First-principles data

According to BEEF-vdW, Mg6S4SeTe in #8 has a me* of 0.25 m₀.